Computed values

At the MACE-MPA-0 (machine-learned potential) level, MgInGa₄Se₈ [F-43m] shows a bulk modulus of 58 GPa.
According to DFT-PBEsol, YRhAuCu [Pmmm] has a bulk modulus of 142 GPa.
At the GFN1-xTB (tight binding) level, Ga₄AlP₅ [I-4m2] shows a bulk modulus of 69 GPa.
At the PET-MAD-S 1.6 (machine-learned potential) level, BeCdHgZnS₄ [Pm] shows a bulk modulus of 70 GPa.
At the DFT-PBEsol level, TaNbMo2 [Fm-3m] shows a bulk modulus of 241 GPa.
According to DFT-HSE06, LiHfPtIn [F-43m] has a bulk modulus of 140 GPa.
At the DFT-PBEsol level, ReNi₂ [Cmcm] shows a bulk modulus of 299 GPa.
According to DFT-HSE06, Ti₂NbAu [Fm-3m] has a bulk modulus of 162 GPa.